{"compound": "rhombohedral Pt2Se3 (0001) surface", "space_group": "R-3m", "system": "top layer Se, then Pt, Se and Se", "method": "r²SCAN+rVV10", "γ_surf [J/m2]": 0.22}
{"compound": "orthorhombic scandium orthoniobate", "space_group": "Pnc2", "system": "hydrogen interstitial defect (H_i)", "method": "HSE", "transition level ε(1+/0) measured from the VBM [eV]": 4.14, "transition level ε(1+/0) measured down from the CBM [eV]": 0.78}
{"compound": "HfZrO4", "space_group": "Pc", "system": "Mn migration by the interstitial mechanism, ordered ferroelectric, charge 0, unpaired electrons: 1", "method": "r²SCAN", "remark": "If the spin changes on the way, to 3 unpaired electrons, the barrier in r2SCAN could be as low as 1.76 eV; If the spin changes on the way, to 3 unpaired electrons, the barrier in HSE06 could be as low as 1.50 eV", "E_mig along [1 0 0] [eV]": 2.36, "upper bound to the energy barrier for 2D migration in the (0 1 0) plane [eV]": 2.56, "Em (3D, upper bound) [eV]": 3.53}
{"compound": "Cu2O", "space_group": "Pn-3m", "system": "Cl on O's site next to interstitial H", "method": "HSE", "net spin magnetic moment ms at defect charge +2 [Bohr magnetons]": 0, "net spin magnetic moment ms at defect charge +1 [Bohr magnetons]": 1, "net spin magnetic moment ms at defect charge 0 [Bohr magnetons]": 0, "net spin magnetic moment ms at defect charge -1 [Bohr magnetons]": 1, "net spin magnetic moment ms at defect charge -2 [Bohr magnetons]": 0}
{"compound": "kukharenkoite-(La) (Ba2La(CO3)3F)", "system": "(013) face, top layer F, then 4 O, from the bulk band edges", "method": "HSE", "conduction band minimum below the vacuum level [eV]": 0.57}
{"compound": "Ge0.057Cd0.943Te", "space_group": "F-43m", "system": "random alloy", "method": "r²SCAN+rVV10", "ΔE_mix [meV per atom]": 4.3, "Ω (regular solution model) [eV per shared site]": 0.159, "density ρ [g cm⁻³]": 5.67, "relative excess volume V^E/V_Vegard [%]": 0.0}
{"compound": "delta-Ni5Ga3 (110) surface", "system": "top layer half a plane of NiGa, then Ni", "method": "r²SCAN", "γ_surf [J/m2]": 1.84}
{"compound": "Si0.891Ge0.109", "space_group": "Fd-3m", "system": "random alloy", "method": "r²SCAN", "formation enthalpy [eV/atom]": 0.00}
{"compound": "gallium mononitride", "system": "migration of the tin interstitial, wurtzite, q = +4", "method": "RPA+ on r²SCAN's orbitals", "remark": "In r2SCAN a form with the displaced host atom further from the guest, or the host further rearranged, lies up to 0.5 eV below the lowest compact form; this method missed its lab check", "migration barrier in the (0 0 1) plane [eV]": 2.08}
{"compound": "beta-tin(II) tungstate (110) surface", "system": "top layer SnO, then O", "method": "r²SCAN", "perpendicular relaxation of the outermost tin atoms away from the slab's central plane [Å]": -0.06, "perpendicular relaxation of the outermost oxygen atoms away from the slab's central plane [Å]": -0.19}
{"compound": "β-moly disilicide", "system": "neutral vacancy on the molybdenum sublattice (V_Mo), at the Mo-rich extreme", "method": "r²SCAN", "formation energy E_f [eV]": 3.01}
{"compound": "diamond cubic elemental silicon", "space_group": "Fd-3m", "system": "bismuth at a substitutional site paired with sulfur at a substitutional site (Bi_Si–S_Si)", "method": "HSE", "net spin magnetic moment ms at defect charge +1 [Bohr magnetons]": 0, "net spin magnetic moment ms at defect charge 0 [Bohr magnetons]": 1}
{"compound": "tetragonal lithium metaborate", "system": "lithium self-interstitial (Li_i)", "method": "HSE", "transition level ε(1+/0) measured from the VBM [eV]": 9.08, "transition level ε(1+/0) measured down from the CBM [eV]": 0.13}
{"compound": "trigonal BiSnSbO6", "space_group": "P312", "system": "nitrogen on the oxygen site (N_O)", "method": "r²SCAN with HSE06 band edges", "transition level ε(0/1-) measured from the VBM [eV]": 1.20, "transition level ε(0/1-) measured down from the CBM [eV]": 2.25}
{"compound": "Mg2HfO4", "space_group": "C2/m", "system": "Cl on O's site, site 4i at 0.45 0 0.21", "method": "r²SCAN with HSE06 band edges", "remark": "further charges may be stable", "number of unpaired electrons per defect of charge +1": 0.00, "number of unpaired electrons per defect of charge 0": 1}
{"compound": "c-diindium trioxide", "system": "hydrogen interstitial defect (H_i)", "method": "r²SCAN with HSE06 band edges", "transition level ε(1+/0) measured down from the CBM [eV]": 0.03}
{"compound": "Cd3SeS2", "space_group": "Fdd2", "system": "Li on Cd's site, site 16b at 0.01 0.42 0.51, in the growth that favours it most", "method": "r²SCAN+rVV10 with HSE06 band edges", "remark": "further charges may be stable", "ΔHf (EF = E_VBM + Eg/2) [eV]": 0.46}
{"compound": "tetragonal EuRu2Si2 (101) surface", "space_group": "I4/mmm", "system": "top layer half a plane of Eu, then Ru", "method": "r²SCAN", "perpendicular relaxation of the outermost europium atoms away from the slab's central plane [Å]": -0.18}
{"compound": "orthorhombic Ba2CaBi2", "space_group": "Cmc21", "system": "barium self-interstitial (Ba_i), at the chemical potential limit most favorable to the defect", "method": "r²SCAN+rVV10 with HSE06 band edges", "remark": "further charges may be stable", "ΔHf (EF = E_VBM + Eg/2) [eV]": 0.35}
{"compound": "hexagonal calcium monophosphide (10-10) surface", "space_group": "P-62m", "system": "top layer Ca, then 2 P, Ca and Ca2P2, from the bulk band edges", "method": "HSE", "conduction band minimum below the vacuum level [eV]": 2.37}
{"compound": "α-quartz SiO2", "space_group": "P3221", "system": "Hf on Si's site next to N on O's site", "method": "HSE", "net spin magnetic moment ms at defect charge +2 [Bohr magnetons]": 1, "net spin magnetic moment ms at defect charge +1 [Bohr magnetons]": 2, "net spin magnetic moment ms at defect charge 0 [Bohr magnetons]": 1, "net spin magnetic moment ms at defect charge -1 [Bohr magnetons]": 0}
{"compound": "tetragonal LaBiCu2O2S2", "space_group": "P4mm", "system": "vacancy on the sulfur sublattice (V_S), Wyckoff position 1a (0, 0, 0.51)", "method": "DD-RSH-CAM", "remark": "further charges may be stable", "transition level ε(2+/0) measured from the VBM [eV]": 1.01, "transition level ε(2+/0) measured down from the CBM [eV]": 0.75}
{"compound": "cubic CdZn3Se4", "space_group": "P-43m", "method": "r²SCAN", "ΔE_hull [meV per atom]": 14, "cohesive energy [eV/atom]": 2.76, "density ρ [g cm⁻³]": 5.36}
{"compound": "orthorhombic ZrSn2", "space_group": "Fddd", "system": "dilute Si solute", "method": "r²SCAN", "remark": "it replaces Sn", "dissolution energy at saturation [eV]": 0.96, "volume change ΔV [Å³ per solute atom]": -8.9}
{"compound": "cubic Tb3Cu3Sb4 (211) surface", "space_group": "I-43d", "system": "top layer Cu, then Sb, from the bulk band edges", "method": "HSE", "remark": "4f levels left out", "ionisation energy [eV]": 5.23}
{"compound": "tetragonal BaLa2PtO5 (101) surface", "space_group": "P4/mbm", "system": "top layer La, then 2 O, from the bulk band edges", "method": "r²SCAN", "conduction band minimum below the vacuum level [eV]": 1.10}
{"compound": "orthorhombic BaSn2S5", "space_group": "Pccn", "system": "Ba and Sn on each other's sites, charge: 0", "method": "r²SCAN+rVV10", "remark": "ends as another defect, in which an exchanged atom lies far from the site that it was given", "antisite pair formation energy (nearby sites) [eV]": 3.36}
{"compound": "monoclinic molybdenum(III) sulfide", "space_group": "P21/m", "system": "neutral vacancy on the sulfur sublattice (V_S), lattice site 2e, (x, y, z) = (0.97, 0.25, 0.66), at the S-rich chemical potential", "method": "r²SCAN", "formation energy E_f [eV]": 2.87}
{"compound": "orthorhombic MgCdTe2", "space_group": "Pmc21", "system": "neutral vacancy on the cadmium sublattice (V_Cd), at the Cd-rich extreme", "method": "r²SCAN+rVV10", "formation energy E_f [eV]": 3.26}
{"compound": "NASICON-type NaHf2(AsO4)3", "system": "vacancy on the sodium sublattice (V_Na)", "method": "r²SCAN with HSE06 band edges", "remark": "further charges may be stable", "number of unpaired electrons per defect of charge 0": 1, "number of unpaired electrons per defect of charge -1": 0.00}
{"compound": "Nb4N5", "space_group": "I4/m", "system": "N and Nb on each other's sites, charge: 0", "method": "r²SCAN", "remark": "ends as another defect, in which an exchanged atom lies far from the site that it was given", "antisite pair formation energy (nearby sites) [eV]": 6.25}
{"compound": "tetragonal digallium pentatelluride", "space_group": "I4/m", "system": "neutral vacancy on the tellurium sublattice (V_Te), 2a site (0, 0, 0), Te-rich conditions", "method": "r²SCAN+rVV10", "formation energy E_f [eV]": 1.73}